Computed values

Q: What does vdW-DF3-opt2 give for AlIn₂P₃ [P6₃22, No. 182]?
A: The E_form is -0.03 eV per atom.

Q: What does r2SCAN meta-GGA give for VZr₂Se₃S₃ [P1, No. 1] (remark: doubtful: it includes the strain energy of another functional's geometry)?
A: The E_form is -1.39 eV per atom.

Q: What does HSE06 hybrid DFT give for RbCd₃ZnPAs₂ [Pmm2, No. 25]?
A: The E_form is -0.30 eV per atom.

Task: estimate the DFT (PBEsol) result for NaGaSTe [Cc, No. 9].
Answer: E_form -0.75 eV per atom

Task: estimate the PET-OMAD-S (machine-learned potential) result for LaCuGa₂ [R-3m, No. 166].
Answer: E_form -0.50 eV per atom

Q: What does HSE06 hybrid DFT give for ordered CoNiAs₀.₂₅P₀.₇₅ [I4mm, No. 107]?
A: The E_form is -0.32 eV per atom.

Task: estimate the PBEsol+D3 result for Ga₅AlSb₅As [P3m1, No. 156].
Answer: E_form -0.14 eV per atom

Q: What does DFT (PBEsol) give for Y₃Fe₂In [P4/mmm, No. 123]?
A: The E_form is -0.05 eV per atom.

Task: estimate the HSE06 hybrid DFT result for VAg₂ [Cmcm, No. 63] (remark: not the ground state; doubtful: the cell isn't fully relaxed).
Answer: E_form 0.11 eV per atom

Q: What does TM give for Cd7HgTe8 [P3m1] (remark: doubtful: it includes the strain energy of another functional's geometry)?
A: The E_form is -0.29 eV per atom.

Task: estimate the HSE06 hybrid DFT result for Cu3Au-type Pt₃Pb.
Answer: E_form -0.26 eV per atom

Q: What does PET-MAD-S 1.6 (machine-learned potential) give for KBiSSe [R3m, No. 160]?
A: The E_form is -0.95 eV per atom.

Q: What does HSE06 hybrid DFT give for ordered Hf₀.₅Zr₁.₅Cu [P4mm, No. 99]?
A: The E_form is -0.13 eV per atom.

Q: What does HSE06 hybrid DFT give for CaBi₂S₄ [Cmcm, No. 63]?
A: The E_form is -0.87 eV per atom.

Task: estimate the HSE06 hybrid DFT result for Ti₅Ru₄Al [P4/mmm, No. 123].
Answer: E_form -0.85 eV per atom

Task: estimate the HSE06 hybrid DFT result for Mg₂TaPt₃ [P4/mmm, No. 123].
Answer: E_form -0.89 eV per atom

Task: estimate the DFT-LDA result for BaSrCoPdN [Imma, No. 74] (remark: doubtful: it includes the strain energy of another functional's geometry).
Answer: E_form -0.58 eV per atom

Q: What does DFT-LDA give for InGa2AlN2As2 [Cm] (remark: doubtful: it includes the strain energy of another functional's geometry)?
A: The E_form is -0.40 eV per atom.

Task: estimate the DFT-LDA result for ordered MgSe₀.₂Te₀.₈ [I-4m2, No. 119] (remark: doubtful: it includes the strain energy of another functional's geometry).
Answer: E_form -0.91 eV per atom

Task: estimate the HSE06 hybrid DFT result for La2Y2GePTe2 [P2/m].
Answer: E_form -1.63 eV per atom

Task: estimate the PET-OMAD-S (machine-learned potential) result for dipalladium silicide [I4/mmm, No. 139].
Answer: E_form -0.60 eV per atom
In experiments on Pd2Si (P-62m), the formation enthalpy is -240 kJ/mol (298 K).

Task: estimate the r2SCAN-L result for Mn₂NiMoO₆ [R3, No. 146] (remark: doubtful: it includes the strain energy of another functional's geometry).
Answer: E_form -1.71 eV per atom

Q: What does r2SCAN meta-GGA give for pentalithium aluminate [P2/m, No. 10]?
A: The E_form is -2.35 eV per atom.

Task: estimate the RPA@r2SCAN result for Sc₂ZrN₂ [R-3m, No. 166].
Answer: E_form -1.58 eV per atom

Q: What does HSE06 hybrid DFT give for Al₂B₃P₅ [Imm2, No. 44] (remark: doubtful: it includes the strain energy of another functional's geometry)?
A: The E_form is -0.38 eV per atom.

Task: estimate the MACE-MPA-0 (machine-learned potential) result for D019 WIr₃ [P6₃/mmc, No. 194].
Answer: E_form -0.35 eV per atom

Task: estimate the HSE06 hybrid DFT result for ordered Hg₀.₂₅Cd₀.₇₅Se₀.₂₅Te₀.₇₅ [R3m, No. 160].
Answer: E_form -0.53 eV per atom

Task: estimate the N12 result for ordered LiAgSe₀.₅Te₀.₅ [P-6m2, No. 187].
Answer: E_form -0.38 eV per atom

Q: What does LAK give for BePb2S3 [Immm] (remark: doubtful: it includes the strain energy of another functional's geometry)?
A: The E_form is -0.51 eV per atom.

Task: estimate the DFT (PBEsol) result for MgPbCdSnTe₄ [P2/m, No. 10].
Answer: E_form -0.42 eV per atom

Task: estimate the r2SCAN+rVV10 result for Y₃C₂ [R-3m, No. 166].
Answer: E_form -0.48 eV per atom

Q: What does HSE06 hybrid DFT give for BaSr2In [I4/mmm]?
A: The E_form is -0.25 eV per atom.